Calculations on TiNiAl<sub>2</sub> (space group I4/mmm) (uniaxial strain ∥ [001]: +4.5%) with MACE-MPA-0 (machine-learned potential) (remark: without LO-TO splitting) yield a highest zone-center phonon frequency of 332 cm⁻¹.
With DFT-PBEsol, we obtain for a nanosheet of PbCl<sub>2</sub> a calculated band gap of 2.92 eV.
With PBE+U, we obtain for La<sub>4</sub>TlCoO<sub>8</sub> (space group Cmmm) a volume of 15.8 Å³ per atom.
With PET-OMat-S (machine-learned potential), we obtain for TiVNbN<sub>3</sub> (space group P3m1) a bulk modulus of 273 GPa.
With DFT-r2SCAN, we obtain for Cu2V3S6Te (space group P-62m) a density of states within about 0.4 eV of the Fermi level of 0.468 states/eV per atom.
With vdW-DF2, we obtain for Pb<sub>2</sub>SnSe<sub>2</sub>Te (space group P3m1) (pressure: 1.5 GPa) a volume of 33.3 Å³ per atom.
With WC, we obtain for Zr<sub>2</sub>RuNb<sub>2</sub>N<sub>5</sub> (space group R3m) a formation energy of -1.39 eV per atom.
With CHGNet 0.3.0 (machine-learned potential), we obtain for SrPbTi<sub>2</sub>O<sub>6</sub> (space group Pmm2) (-1.5% isotropic strain within the (010) plane) a volume of 12.7 Å³ per atom.
With DFT-r2SCAN, we obtain for VWN<sub>2</sub> (space group Pmn2<sub>1</sub>) (+3% isotropic strain within the (001) plane) a volume of 11.6 Å³ per atom.
Calculations on Zn<sub>2</sub>TiSiO<sub>6</sub> (space group R3) with MACE-MPA-0 (machine-learned potential) (remark: without LO-TO splitting) yield a highest zone-center phonon frequency of 770 cm⁻¹.
Calculations on Te<sub>3</sub>MoO<sub>12</sub> (space group R-3) (under biaxial strain of +1% in the (0001) plane, other dimensions fixed) with DFT-PBE yield a mean distance to the nearest neighbour of 1.931 Å, a shortest distance from Mo to its first shell of neighbours of 1.911 Å and a longest distance from Mo to its first shell of neighbours of 1.911 Å.
Calculations on ScGaAl<sub>2</sub>P<sub>4</sub> (space group P4/mmm) with DFT-r2SCAN yield a formation energy of -0.55 eV per atom.
With PET-OMat-S (machine-learned potential), we obtain for Nd<sub>2</sub>O<sub>2</sub>Se (space group P-3m1) (-1% isotropic strain within the (0001) plane) an energy relative to the unstrained cell of 2.347 meV/atom and a mean in-plane stress, positive in tension of -1.937 GPa.
Calculations on ZrI<sub>4</sub> (space group P2/c) (pressure: 6 GPa) with HSE06@PBE yield a calculated smallest direct gap of 2.041 eV.
With DFT-PBE, we obtain for WSiC2 (space group P63mc) (+3% uniaxial strain along [11-20]) a lattice constant a of 3.114 Å, a lattice constant c of 11.20 Å, a density of 8.181 g/cm³, a mean distance to the nearest neighbour of 1.944 Å, a shortest distance from W to its first shell of neighbours of 2.041 Å and a longest distance from W to its first shell of neighbours of 2.132 Å.
Calculations on Mg<sub>2</sub>SSe (space group P-4m2) with MACE-MPA-0+D3(BJ) (machine-learned potential) yield a volume of 24.3 Å³ per atom.